DFT results

non-crystalline InGaZnO4 formed by cooling at 3 kelvin per picosecond, Zn atom (bonded to 4 O; 3.97 Å from the defect) at interstitial H (charge -1; as a hydroxyl; nearest metals Ga at 2.6 Å, Ga at 2.6 Å, Zn at 3.1 Å, Zn at 3.1 Å and Zn at 3.2 Å) by LAK on r2SCAN geometries (remark: such values missed their lab check; a learned potential made the glass; metals trap two of the electrons, and in HSE06 such forms are almost never as stable as charge +1; includes a lasting rearrangement of the glass) => ⁶⁷Zn C_Q 29.7 MHz